Relaxed structures from a DFT study of Al on Zn's site next to N on O's site in ZnO (P63mc)

They can include metastable forms and reference structures, such as a clean host or a free molecule. Learned potentials proposed many of the starting structures, and made any amorphous part.

A periodic cell (AlNO149Zn149, charge +1, net moment 1 μB), relaxed in HSE06:
300
Lattice="16.2469 0 0 -8.1234 14.0702 0 0 0 15.663" pbc="T T T"
Zn 6.5 1.875 0.002
Zn 9.748 1.877 0.025
Zn 12.995 1.875 0.002
Zn 1.624 10.314 0.003
Zn -3.251 13.131 0
Zn 0 13.132 0.009
Zn 3.249 13.132 0.009
Zn 6.5 13.131 0
O -0.003 1.874 1.981
O 3.252 1.874 1.981
O 6.506 1.874 1.987
O 9.748 1.88 2.003
O 12.99 1.874 1.987
O -1.63 4.687 1.98
O 1.624 4.689 1.977
O 4.878 4.687 1.98
O 8.129 4.685 1.981
O 11.367 4.685 1.981
O -3.252 7.503 1.976
O -0.001 7.505 1.978
O 3.249 7.505 1.978
O 6.5 7.503 1.975
O 9.748 7.502 1.974
O -4.874 10.318 1.978
O -1.624 10.322 1.983
O 1.624 10.324 1.988
O 4.873 10.322 1.983
O 8.123 10.318 1.978
O -6.499 13.133 1.98
O -3.247 13.134 1.986
O 0.002 13.141 1.993
O 3.247 13.141 1.993
O 6.496 13.134 1.986
Zn 1.624 0.937 2.604
Zn 4.874 0.939 2.61
Zn 8.122 0.939 2.629
Zn 11.373 0.939 2.629
Zn 14.621 0.939 2.61
Zn 0 3.751 2.6
Zn 3.248 3.751 2.6
Zn 6.498 3.752 2.608
Zn 9.748 3.758 2.626
Zn 12.997 3.752 2.608
Zn -1.625 6.567 2.598
Zn 1.624 6.566 2.6
Zn 4.874 6.567 2.598
Zn 8.123 6.568 2.599
Zn 11.372 6.568 2.599
Zn -3.25 9.381 2.6
Zn -0.001 9.379 2.605
Zn 3.249 9.379 2.604
Zn 6.499 9.381 2.6
Zn 9.748 9.38 2.598
Zn -4.875 12.194 2.603
Zn -1.625 12.195 2.611
Zn 1.624 12.195 2.618
Zn 4.873 12.195 2.611
Zn 8.124 12.194 2.603
O 1.624 0.939 4.592
O 4.879 0.942 4.6
O 8.13 0.947 4.623
O 11.365 0.947 4.623
O 14.616 0.942 4.6
O 0 3.751 4.588
O 3.248 3.751 4.588
O 6.499 3.751 4.601
O 9.747 3.76 4.623
O 12.996 3.751 4.601
O -1.625 6.568 4.586
O 1.624 6.567 4.587
O 4.874 6.568 4.586
O 8.122 6.57 4.59
O 11.373 6.57 4.59
O -3.249 9.385 4.588
O -0.001 9.383 4.592
O 3.249 9.383 4.592
O 6.497 9.385 4.588
O 9.748 9.382 4.587
O -4.874 12.197 4.59
O -1.62 12.201 4.601
O 1.624 12.202 4.609
O 4.868 12.201 4.601
O 8.122 12.197 4.59
Zn 0.002 1.877 5.214
Zn 3.247 1.877 5.214
Zn 6.494 1.879 5.23
Zn 9.748 1.886 5.231
Zn 13.001 1.879 5.23
Zn -1.617 4.695 5.207
Zn 1.624 4.692 5.209
Zn 4.866 4.695 5.207
Zn 8.11 4.705 5.211
Zn 11.385 4.705 5.212
Zn -3.245 7.511 5.209
Zn 0.001 7.505 5.21
Zn 3.247 7.505 5.21
Zn 6.493 7.511 5.208
Zn 9.748 7.511 5.21
Zn -4.875 10.32 5.211
Zn -1.625 10.319 5.213
Zn 1.624 10.316 5.213
Zn 4.873 10.319 5.213
Zn 8.123 10.32 5.211
Zn -6.499 13.133 5.213
Zn -3.253 13.133 5.215
Zn -0.001 13.133 5.231
Zn 3.249 13.133 5.231
Zn 6.501 13.133 5.215
O -0.004 1.876 7.204
O 3.252 1.876 7.204
O 6.512 1.873 7.23
O 12.983 1.873 7.23
O -1.621 4.694 7.195
O 1.624 4.691 7.196
O 4.869 4.694 7.195
O 8.117 4.701 7.217
O 11.377 4.7 7.219
O -3.244 7.51 7.197
O 0.002 7.507 7.197
O 3.247 7.507 7.197
O 6.492 7.51 7.197
O 9.748 7.506 7.199
O -4.874 10.319 7.199
O -1.621 10.326 7.202
O 1.624 10.323 7.202
O 4.87 10.326 7.202
O 8.122 10.319 7.199
O -6.499 13.133 7.201
O -3.249 13.134 7.204
O 6.497 13.134 7.204
O 0.005 13.154 7.232
O 3.244 13.154 7.232
O 9.748 1.917 7.263
Zn 1.624 0.938 7.823
Zn 4.868 0.935 7.827
Zn 8.124 0.945 7.837
Zn 11.371 0.945 7.837
Zn 14.628 0.935 7.827
Zn 0.004 3.754 7.823
Zn 3.244 3.754 7.822
Zn 6.477 3.759 7.824
Zn 9.747 3.804 7.759
Zn 13.018 3.759 7.824
Zn -1.62 6.571 7.822
Zn 1.624 6.567 7.822
Zn 4.868 6.571 7.822
Zn 8.115 6.594 7.827
Zn 11.379 6.594 7.828
Zn -3.247 9.386 7.822
Zn 0 9.379 7.823
Zn 3.249 9.379 7.823
Zn 6.496 9.387 7.822
Zn 9.748 9.386 7.823
Zn -4.877 12.194 7.823
Zn -1.63 12.195 7.824
Zn 1.624 12.185 7.829
Zn 4.878 12.195 7.824
Zn 8.125 12.194 7.823
O 1.624 0.936 9.812
O 4.905 0.936 9.817
O 14.59 0.936 9.817
O 0.003 3.745 9.808
O 3.246 3.745 9.808
O 6.472 3.744 9.806
O 13.023 3.744 9.806
O -1.624 6.566 9.808
O 1.624 6.564 9.809
O 4.872 6.566 9.808
O 8.119 6.553 9.811
O 11.376 6.553 9.811
O -3.248 9.381 9.81
O -0.002 9.382 9.81
O 3.251 9.382 9.81
O 6.497 9.381 9.81
O 9.748 9.372 9.809
O -4.872 12.193 9.811
O -1.615 12.21 9.815
O 1.624 12.19 9.817
O 4.863 12.21 9.815
O 8.12 12.193 9.811
O 8.268 0.984 9.888
O 11.227 0.984 9.888
N 9.748 3.601 9.928
Zn -0.006 1.871 10.432
Zn 3.254 1.871 10.432
Zn 6.5 1.89 10.446
Zn 12.995 1.89 10.446
Zn -1.608 4.696 10.438
Zn 1.624 4.688 10.435
Zn 4.856 4.696 10.438
Zn 8.114 4.667 10.394
Zn 11.381 4.667 10.394
Zn -3.247 7.504 10.435
Zn 0.001 7.504 10.434
Zn 3.248 7.504 10.434
Zn 6.495 7.504 10.435
Zn 9.748 7.496 10.434
Zn -4.877 10.315 10.435
Zn -1.627 10.318 10.436
Zn 1.624 10.302 10.44
Zn 4.875 10.318 10.436
Zn 8.125 10.315 10.435
Zn -6.499 13.129 10.437
Zn -3.255 13.127 10.444
Zn 6.503 13.127 10.444
Al 9.747 1.809 10.471
Zn 0.005 13.097 10.456
Zn 3.244 13.097 10.456
O 9.748 1.843 12.264
O -0.006 1.872 12.418
O 3.254 1.872 12.418
O 6.512 1.871 12.42
O 12.983 1.871 12.42
O -1.625 4.686 12.422
O 1.624 4.686 12.42
O 4.874 4.686 12.422
O 8.126 4.673 12.391
O 11.37 4.674 12.392
O -3.25 7.498 12.42
O 0 7.502 12.42
O 3.249 7.502 12.42
O 6.499 7.498 12.419
O 9.748 7.495 12.418
O -4.874 10.315 12.42
O -1.624 10.318 12.42
O 1.624 10.316 12.424
O 4.873 10.318 12.42
O 8.123 10.315 12.42
O -6.499 13.13 12.421
O -3.246 13.131 12.426
O 0.005 13.129 12.429
O 3.244 13.129 12.429
O 6.494 13.131 12.426
Zn 1.624 0.936 13.044
Zn 0.002 3.748 13.048
Zn 3.247 3.748 13.048
Zn 6.494 3.754 13.047
Zn 9.748 3.757 13.026
Zn 13.002 3.754 13.047
Zn -1.623 6.565 13.047
Zn 1.624 6.563 13.045
Zn 4.872 6.565 13.047
Zn 8.122 6.558 13.035
Zn 11.374 6.558 13.035
Zn -3.251 9.376 13.046
Zn 3.251 9.375 13.05
Zn 6.499 9.376 13.045
Zn 9.748 9.375 13.043
Zn -4.876 12.19 13.048
Zn 8.125 12.19 13.048
Zn 4.871 0.935 13.051
Zn 8.105 0.919 13.06
Zn 11.39 0.919 13.06
Zn 14.624 0.935 13.051
Zn -0.002 9.375 13.05
Zn -1.631 12.185 13.058
Zn 1.624 12.177 13.068
Zn 4.879 12.185 13.058
O 1.624 0.938 15.03
O 4.881 0.938 15.034
O 8.136 0.942 15.024
O 11.359 0.942 15.024
O 14.614 0.938 15.034
O -0.003 3.749 15.032
O 3.251 3.749 15.032
O 6.505 3.747 15.028
O 9.748 3.731 14.998
O 12.991 3.747 15.029
O -1.627 6.563 15.032
O 1.624 6.564 15.03
O 4.875 6.562 15.032
O 8.125 6.553 15.022
O 11.37 6.553 15.022
O -3.249 9.378 15.031
O 0 9.381 15.034
O 3.249 9.381 15.034
O 6.498 9.378 15.031
O 9.748 9.375 15.029
O -4.873 12.194 15.033
O -1.621 12.197 15.04
O 1.624 12.196 15.045
O 4.869 12.197 15.04
O 8.121 12.194 15.033
Zn 9.748 7.5 15.649
Zn -0.001 1.873 15.658
Zn 3.249 1.873 15.658
Zn -1.626 4.688 15.657
Zn 1.624 4.688 15.654
Zn 4.875 4.688 15.656
Zn 8.128 4.683 15.657
Zn 11.367 4.684 15.657
Zn -3.253 7.5 15.651
Zn -0.001 7.502 15.655
Zn 3.249 7.502 15.655
Zn 6.502 7.5 15.651
Zn -4.875 10.316 15.655
Zn -1.626 10.316 15.661
Zn 4.875 10.316 15.661
Zn 8.124 10.316 15.655
Zn -6.499 13.131 15.657

A periodic cell (AlNO149Zn149), relaxed in HSE06:
300
Lattice="16.2469 0 0 -8.1234 14.0702 0 0 0 15.663" pbc="T T T"
Zn 3.25 1.875 0.001
Zn 6.501 1.875 -0.001
Zn 4.873 4.69 0.004
Zn 8.125 4.688 -0.001
Zn 6.5 7.504 0.001
Zn 9.749 7.504 0.002
Zn -3.249 13.131 0.002
O 0.001 1.876 1.979
O 3.252 1.874 1.987
O 6.501 1.876 1.983
O 9.744 1.878 1.974
O 12.994 1.876 1.954
O -1.626 4.69 1.982
O 1.625 4.69 1.984
O 4.877 4.688 1.991
O 8.124 4.688 1.983
O 11.368 4.689 1.975
O -3.252 7.503 1.985
O -0.001 7.505 1.984
O 3.25 7.503 1.984
O 6.501 7.503 1.987
O 9.748 7.501 1.988
O -4.874 10.318 1.985
O -1.626 10.321 1.985
O 1.624 10.319 1.982
O 4.874 10.317 1.979
O 8.124 10.317 1.984
O -6.498 13.132 1.984
O -3.247 13.133 1.988
O -0.002 13.136 1.975
O 3.247 13.135 1.954
O 6.499 13.132 1.975
Zn 1.622 0.938 2.608
Zn 4.876 0.939 2.614
Zn 8.124 0.936 2.61
Zn 11.376 0.936 2.588
Zn 14.617 0.939 2.594
Zn 12.994 3.746 2.599
Zn -0.002 3.751 2.605
Zn 3.248 3.751 2.61
Zn 6.501 3.75 2.617
Zn 9.749 3.752 2.61
Zn -1.626 6.565 2.608
Zn 1.624 6.566 2.607
Zn 4.874 6.567 2.61
Zn 8.124 6.564 2.614
Zn 11.373 6.561 2.613
Zn -3.249 9.38 2.61
Zn 0 9.381 2.608
Zn 3.25 9.382 2.606
Zn 6.498 9.382 2.608
Zn 9.748 9.38 2.609
Zn -4.874 12.194 2.609
Zn -1.621 12.196 2.613
Zn 1.628 12.199 2.599
Zn 4.87 12.198 2.593
Zn 8.121 12.196 2.607
O 1.624 0.938 4.595
O 4.878 0.94 4.603
O 8.121 0.935 4.593
O 11.373 0.938 4.564
O 14.62 0.938 4.579
O 6.504 3.749 4.607
O -0.001 3.751 4.592
O 3.25 3.751 4.597
O 9.749 3.755 4.593
O 12.992 3.751 4.586
O -1.626 6.565 4.594
O 1.625 6.566 4.594
O 4.875 6.566 4.597
O 8.123 6.561 4.603
O 11.373 6.56 4.602
O -3.249 9.379 4.598
O 0 9.381 4.594
O 3.25 9.381 4.592
O 6.498 9.38 4.595
O 9.748 9.379 4.597
O -4.873 12.195 4.597
O -1.62 12.197 4.602
O 1.622 12.199 4.586
O 4.873 12.196 4.579
O 8.122 12.195 4.593
Zn -0.008 1.873 5.216
Zn 3.247 1.875 5.22
Zn 6.505 1.872 5.232
Zn 9.757 1.87 5.201
Zn 12.991 1.869 5.215
Zn -1.629 4.685 5.214
Zn 1.621 4.689 5.217
Zn 4.873 4.69 5.217
Zn 8.13 4.686 5.232
Zn 11.374 4.683 5.23
Zn -3.249 7.502 5.221
Zn -0.001 7.504 5.218
Zn 3.248 7.507 5.217
Zn 6.498 7.506 5.22
Zn 9.749 7.503 5.22
Zn -4.874 10.318 5.22
Zn -1.623 10.318 5.221
Zn 1.626 10.324 5.214
Zn 4.873 10.326 5.216
Zn 8.122 10.32 5.219
Zn -6.502 13.132 5.219
Zn -3.248 13.131 5.22
Zn 0.007 13.134 5.23
Zn 3.251 13.141 5.215
Zn 6.493 13.135 5.215
O -0.004 1.874 7.202
O 3.252 1.874 7.208
O 6.511 1.868 7.228
O 9.74 1.88 7.171
O 12.992 1.871 7.184
O -1.628 4.688 7.199
O 1.624 4.69 7.203
O 4.876 4.689 7.205
O 8.136 4.683 7.228
O 11.362 4.678 7.227
O -3.253 7.501 7.209
O -0.001 7.505 7.204
O 3.249 7.504 7.204
O 6.502 7.503 7.208
O 9.75 7.503 7.209
O -4.873 10.317 7.207
O -1.624 10.322 7.21
O 1.624 10.322 7.199
O 4.874 10.322 7.202
O 8.124 10.319 7.206
O -6.499 13.131 7.206
O -3.248 13.131 7.209
O 0.004 13.147 7.227
O 3.25 13.139 7.184
O 6.496 13.134 7.201
Zn 1.619 0.938 7.829
Zn 4.873 0.935 7.829
Zn 8.151 0.949 7.828
Zn 14.606 0.942 7.834
Zn -0.003 3.75 7.825
Zn 9.752 3.722 7.828
Zn 13.003 3.73 7.833
Zn 3.247 3.752 7.827
Zn 6.496 3.753 7.826
Zn -1.624 6.561 7.828
Zn 1.624 6.566 7.828
Zn 4.873 6.568 7.827
Zn 8.125 6.568 7.829
Zn 11.372 6.561 7.831
Zn -3.248 9.379 7.83
Zn 0.005 9.382 7.828
Zn 3.25 9.384 7.825
Zn 6.495 9.385 7.829
Zn 9.747 9.382 7.829
Zn -4.876 12.194 7.829
Zn -1.62 12.197 7.831
Zn 1.646 12.2 7.833
Zn 4.862 12.206 7.834
Zn 8.116 12.198 7.829
Zn 11.366 0.941 7.923
O 1.63 0.939 9.815
O 4.898 0.941 9.819
O 14.617 0.949 9.818
O 3.253 3.749 9.814
O 0.007 3.754 9.812
O 6.496 3.754 9.814
O 13.013 3.767 9.813
O 8.133 6.544 9.819
O 11.358 6.534 9.821
O -1.626 6.569 9.813
O 1.626 6.565 9.815
O 4.878 6.564 9.814
O -3.249 9.379 9.818
O -0.004 9.379 9.814
O 3.251 9.373 9.811
O 6.5 9.374 9.815
O 9.748 9.375 9.817
O -4.87 12.196 9.817
O -1.604 12.223 9.821
O 1.619 12.173 9.813
O 4.862 12.192 9.818
O 8.119 12.196 9.816
O 8.241 1.042 9.882
N 11.248 1.01 9.873
O 9.717 3.598 9.882
Zn 12.921 1.844 10.415
Zn -0.009 1.876 10.435
Zn 3.253 1.873 10.437
Zn 6.497 1.892 10.448
Al 9.762 1.868 10.442
Zn -1.618 4.689 10.438
Zn 1.626 4.689 10.438
Zn 4.867 4.694 10.441
Zn 8.108 4.684 10.448
Zn 11.386 4.656 10.434
Zn -3.256 7.495 10.433
Zn -0.001 7.505 10.437
Zn 3.251 7.503 10.438
Zn 6.503 7.502 10.437
Zn 9.749 7.503 10.443
Zn -4.875 10.318 10.44
Zn -1.62 10.328 10.433
Zn 1.629 10.313 10.438
Zn 4.87 10.326 10.435
Zn 8.12 10.321 10.438
Zn -6.503 13.133 10.438
Zn -3.248 13.132 10.443
Zn 0.036 13.138 10.434
Zn 6.482 13.142 10.431
Zn 3.239 13.213 10.415
O 9.712 1.897 12.261
O 0.008 1.878 12.424
O 3.254 1.876 12.424
O 6.497 1.881 12.426
O 13.01 1.89 12.441
O -1.619 4.698 12.426
O 1.627 4.69 12.425
O 4.873 4.691 12.426
O 8.118 4.689 12.426
O 11.365 4.683 12.416
O -3.253 7.503 12.421
O -0.001 7.504 12.425
O 3.25 7.501 12.425
O 6.501 7.5 12.424
O 9.747 7.502 12.427
O -4.874 10.318 12.426
O -1.626 10.322 12.421
O 1.621 10.309 12.426
O 4.876 10.31 12.424
O 8.126 10.315 12.425
O -6.496 13.131 12.425
O -3.248 13.134 12.427
O 0.002 13.142 12.416
O 3.243 13.114 12.441
O 6.501 13.131 12.421
Zn 1.626 0.937 13.047
Zn 8.113 0.937 13.039
Zn 11.382 0.932 12.979
Zn 14.624 0.939 13.038
Zn 0.001 3.752 13.048
Zn 9.744 3.762 13.039
Zn 13.007 3.755 13.043
Zn -1.625 6.569 13.049
Zn 1.624 6.566 13.049
Zn 11.373 6.563 13.046
Zn -3.248 9.379 13.047
Zn -0.003 9.378 13.049
Zn 3.25 9.379 13.048
Zn 6.5 9.379 13.047
Zn -1.622 12.195 13.046
Zn 1.626 12.184 13.044
Zn 4.874 12.191 13.038
Zn 8.122 12.195 13.044
Zn 4.87 0.936 13.055
Zn 3.247 3.751 13.052
Zn 6.489 3.757 13.059
Zn 4.873 6.568 13.052
Zn 8.123 6.57 13.055
Zn 9.748 9.38 13.051
Zn -4.874 12.193 13.051
O 1.628 0.938 15.035
O 4.878 0.938 15.039
O 8.129 0.945 15.011
O 11.355 0.948 14.979
O 14.624 0.937 15.03
O 9.745 3.743 15.011
O 0 3.753 15.035
O 3.251 3.751 15.039
O 6.499 3.752 15.04
O 12.995 3.759 15.031
O -1.627 6.568 15.036
O 1.624 6.566 15.036
O 4.876 6.564 15.039
O 8.125 6.563 15.039
O 11.37 6.564 15.032
O -3.249 9.38 15.034
O -0.003 9.38 15.036
O 3.249 9.379 15.035
O 6.5 9.377 15.035
O 9.749 9.378 15.038
O -4.872 12.194 15.038
O -1.625 12.197 15.032
O 1.617 12.192 15.031
O 4.876 12.193 15.03
O 8.127 12.192 15.032
Zn 12.989 1.873 15.626
Zn 3.248 13.141 15.626
Zn -0.001 1.875 15.655
Zn 9.752 1.873 15.659
Zn -1.625 4.69 15.658
Zn 1.624 4.69 15.66
Zn 11.371 4.688 15.654
Zn -3.252 7.503 15.661
Zn -0.001 7.504 15.66
Zn 3.249 7.504 15.66
Zn -4.873 10.317 15.661
Zn -1.626 10.32 15.661
Zn 1.624 10.318 15.658
Zn 4.874 10.32 15.655
Zn 8.123 10.318 15.66
Zn -6.499 13.132 15.66
Zn 0 13.135 15.654
Zn 6.5 13.131 15.651

A periodic cell (AlNO149Zn149, charge +1, net moment 1 μB), relaxed in DD-r2SCAN (23.1% exact exchange):
300
Lattice="16.1289 0 0 -8.0644 13.968 0 0 0 15.5288" pbc="T T T"
Zn 6.453 1.862 0.005
Zn 9.677 1.864 0.033
Zn 12.9 1.862 0.005
Zn 1.612 10.24 0.004
Zn -3.227 13.036 0.001
Zn 0 13.037 0.013
Zn 3.224 13.037 0.013
Zn 6.452 13.036 0.001
O -0.003 1.86 1.966
O 3.228 1.86 1.966
O 6.458 1.861 1.975
O 9.677 1.867 1.995
O 12.895 1.861 1.975
O -1.618 4.653 1.966
O 1.612 4.655 1.962
O 4.843 4.653 1.966
O 8.07 4.651 1.969
O 11.283 4.651 1.969
O -3.229 7.449 1.961
O 6.453 7.449 1.96
O 9.677 7.447 1.959
O -0.001 7.451 1.963
O 3.225 7.451 1.963
O -4.839 10.244 1.963
O -1.613 10.247 1.969
O 1.612 10.249 1.974
O 4.837 10.247 1.969
O 8.064 10.244 1.963
O -6.452 13.037 1.964
O -3.224 13.039 1.972
O 0.002 13.046 1.982
O 3.223 13.046 1.982
O 6.448 13.039 1.972
Zn 1.612 0.931 2.582
Zn 4.838 0.932 2.589
Zn 8.062 0.933 2.612
Zn 11.291 0.933 2.612
Zn 14.515 0.932 2.589
Zn 0 3.724 2.578
Zn 3.224 3.724 2.578
Zn 6.451 3.725 2.588
Zn 9.677 3.731 2.611
Zn 12.902 3.725 2.588
Zn -1.614 6.52 2.575
Zn 1.612 6.518 2.577
Zn 4.838 6.52 2.575
Zn 8.064 6.521 2.577
Zn 11.29 6.521 2.578
Zn -3.227 9.313 2.578
Zn -0.001 9.311 2.582
Zn 3.226 9.311 2.582
Zn 6.451 9.313 2.578
Zn 9.677 9.312 2.576
Zn -4.84 12.105 2.58
Zn -1.613 12.106 2.59
Zn 1.612 12.107 2.599
Zn 4.838 12.106 2.59
Zn 8.065 12.105 2.58
O 3.224 3.724 4.55
O -1.613 6.521 4.548
O 1.612 6.519 4.549
O 4.838 6.521 4.548
O 9.677 9.315 4.549
O 1.612 0.932 4.554
O 4.843 0.936 4.563
O 8.071 0.94 4.59
O 11.283 0.94 4.591
O 14.51 0.936 4.564
O 0 3.724 4.55
O 6.451 3.724 4.565
O 9.677 3.734 4.593
O 12.902 3.724 4.565
O 8.062 6.524 4.553
O 11.291 6.524 4.553
O -3.225 9.317 4.551
O -0.001 9.315 4.554
O 3.225 9.315 4.554
O 6.45 9.318 4.55
O -4.839 12.108 4.553
O -1.608 12.113 4.565
O 1.612 12.113 4.574
O 4.832 12.113 4.565
O 8.063 12.108 4.553
Zn 0.002 1.864 5.169
Zn 3.223 1.864 5.169
Zn 6.446 1.865 5.188
Zn 9.677 1.872 5.194
Zn 12.907 1.865 5.188
Zn -1.605 4.662 5.162
Zn 1.612 4.658 5.164
Zn 4.829 4.662 5.162
Zn 8.049 4.673 5.169
Zn 11.304 4.672 5.169
Zn -3.221 7.457 5.164
Zn 0.001 7.451 5.165
Zn 3.223 7.451 5.165
Zn 6.445 7.457 5.164
Zn 9.677 7.457 5.165
Zn -4.84 10.246 5.166
Zn -1.613 10.244 5.168
Zn 1.612 10.241 5.169
Zn 4.837 10.245 5.168
Zn 8.064 10.246 5.166
Zn -6.452 13.037 5.168
Zn -3.23 13.037 5.17
Zn -0.002 13.037 5.189
Zn 3.226 13.037 5.189
Zn 6.454 13.037 5.17
O -0.004 1.863 7.144
O 3.228 1.863 7.144
O -1.608 4.661 7.135
O 1.612 4.658 7.136
O 4.832 4.661 7.135
O -3.22 7.456 7.137
O 0.002 7.453 7.138
O 3.222 7.453 7.137
O 6.444 7.457 7.137
O 9.677 7.451 7.139
O -4.838 10.244 7.139
O 1.612 10.247 7.143
O 8.063 10.244 7.139
O -1.609 10.251 7.143
O 4.834 10.251 7.143
O -6.452 13.038 7.141
O -3.226 13.039 7.145
O 6.45 13.039 7.145
O 6.464 1.86 7.172
O 9.676 1.905 7.208
O 12.889 1.86 7.173
O 8.055 4.669 7.159
O 11.297 4.668 7.16
O 0.004 13.058 7.174
O 3.22 13.058 7.174
Zn 9.676 3.781 7.687
Zn 1.612 0.931 7.757
Zn 4.831 0.928 7.76
Zn 8.064 0.937 7.772
Zn 11.289 0.937 7.772
Zn 14.522 0.928 7.76
Zn 0.004 3.727 7.756
Zn 3.22 3.727 7.756
Zn 6.428 3.733 7.757
Zn 12.925 3.733 7.758
Zn -1.608 6.523 7.755
Zn 1.612 6.519 7.755
Zn 4.832 6.523 7.755
Zn 8.055 6.549 7.76
Zn 11.298 6.548 7.76
Zn -3.224 9.319 7.755
Zn 0 9.311 7.756
Zn 3.225 9.311 7.756
Zn 6.448 9.319 7.755
Zn 9.677 9.319 7.755
Zn -4.842 12.105 7.756
Zn -1.618 12.106 7.757
Zn 1.612 12.096 7.763
Zn 4.843 12.106 7.757
Zn 8.066 12.105 7.756
O 1.612 0.929 9.73
O 4.869 0.928 9.735
O 14.485 0.928 9.735
O 0.003 3.717 9.726
O 3.222 3.717 9.726
O 6.424 3.716 9.725
O 12.93 3.716 9.725
O -1.612 6.519 9.726
O 1.612 6.517 9.728
O 4.837 6.518 9.726
O 8.059 6.509 9.729
O 11.294 6.508 9.729
O -3.225 9.314 9.728
O -0.003 9.315 9.728
O 3.227 9.315 9.728
O 6.45 9.314 9.727
O 9.677 9.304 9.727
O -4.837 12.104 9.729
O -1.605 12.121 9.733
O 1.612 12.103 9.736
O 4.829 12.121 9.733
O 8.062 12.104 9.729
O 8.205 0.974 9.806
O 11.148 0.974 9.806
N 9.677 3.576 9.846
Zn -0.006 1.857 10.343
Zn 3.231 1.857 10.343
Zn 8.049 4.638 10.305
Zn 11.304 4.638 10.306
Zn -1.595 4.662 10.35
Zn 1.612 4.653 10.346
Zn 4.82 4.662 10.349
Zn 0.001 7.45 10.345
Zn 3.224 7.45 10.345
Zn 9.677 7.442 10.346
Zn -3.222 7.451 10.346
Zn 6.447 7.451 10.346
Zn -4.842 10.24 10.346
Zn -1.615 10.243 10.347
Zn 4.84 10.243 10.347
Zn 8.066 10.24 10.346
Zn -6.452 13.033 10.347
Al 9.677 1.792 10.385
Zn 6.454 1.873 10.356
Zn 12.899 1.873 10.356
Zn 1.612 10.228 10.351
Zn -3.233 13.031 10.355
Zn 0.002 13.001 10.367
Zn 3.222 13.001 10.367
Zn 6.457 13.031 10.355
O 9.677 1.83 12.167
O -0.006 1.858 12.313
O 3.231 1.858 12.313
O 6.466 1.858 12.316
O 12.887 1.858 12.316
O 8.067 4.639 12.286
O 11.286 4.639 12.287
O -1.614 4.652 12.319
O 1.612 4.652 12.316
O 4.839 4.652 12.318
O -3.227 7.444 12.316
O -0.001 7.448 12.316
O 3.225 7.448 12.316
O 6.452 7.444 12.316
O 9.677 7.44 12.314
O -4.839 10.24 12.316
O -1.613 10.244 12.316
O 1.612 10.241 12.32
O 4.837 10.244 12.316
O 8.064 10.24 12.316
O -6.452 13.035 12.317
O -3.222 13.036 12.322
O 0.005 13.035 12.326
O 3.219 13.035 12.326
O 6.447 13.036 12.322
Zn 1.612 0.93 12.932
Zn 4.837 0.929 12.94
Zn 14.516 0.929 12.94
Zn 0.002 3.721 12.936
Zn 3.223 3.721 12.936
Zn 6.447 3.727 12.936
Zn 9.677 3.727 12.918
Zn 12.906 3.727 12.936
Zn -1.611 6.517 12.936
Zn 1.612 6.516 12.933
Zn 4.836 6.517 12.936
Zn 8.063 6.508 12.924
Zn 11.291 6.509 12.924
Zn -3.227 9.308 12.934
Zn -0.002 9.307 12.939
Zn 3.227 9.307 12.939
Zn 6.452 9.308 12.934
Zn 9.677 9.306 12.932
Zn -4.841 12.102 12.937
Zn -1.618 12.098 12.948
Zn 4.842 12.098 12.948
Zn 8.065 12.102 12.937
Zn 8.048 0.913 12.954
Zn 11.305 0.913 12.954
Zn 1.612 12.089 12.957
O 1.612 0.931 14.903
O 4.846 0.932 14.908
O 8.078 0.936 14.902
O 11.275 0.936 14.902
O 14.507 0.932 14.908
O -0.003 3.721 14.906
O 3.228 3.721 14.906
O 6.458 3.72 14.903
O 9.677 3.703 14.874
O 12.896 3.72 14.903
O -1.615 6.515 14.906
O 1.612 6.517 14.904
O 4.84 6.515 14.905
O 8.066 6.505 14.896
O 11.287 6.505 14.896
O -3.226 9.31 14.904
O 0 9.313 14.908
O 3.225 9.313 14.908
O 6.45 9.31 14.904
O 9.677 9.307 14.902
O -4.837 12.106 14.907
O -1.608 12.11 14.914
O 1.612 12.109 14.92
O 4.833 12.11 14.914
O 8.062 12.106 14.907
Zn -0.001 1.859 15.524
Zn 3.226 1.859 15.524
Zn 8.069 4.649 15.526
Zn 11.284 4.649 15.526
Zn -1.615 4.653 15.523
Zn 1.612 4.654 15.52
Zn 4.84 4.653 15.522
Zn -3.23 7.446 15.517
Zn -0.001 7.448 15.521
Zn 3.225 7.448 15.521
Zn 6.455 7.446 15.517
Zn 9.677 7.445 15.515
Zn -4.84 10.241 15.521
Zn -1.615 10.242 15.527
Zn 4.839 10.241 15.527
Zn 8.065 10.241 15.521
Zn -6.452 13.036 15.522
